ωB97X-D3(BJ) gives gaseous Rh(PF3)3⁺ (singlet, cation of: tris(trifluorophosphine)rhodium) a shortest center-to-ligand Rh-P distance of 2.118 Å, a max. central atom-ligand distance d(Rh-P) of 2.278 Å, a smallest P–Rh–P bond angle of 89 degrees and a θ_max(P–Rh–P) of 178 degrees.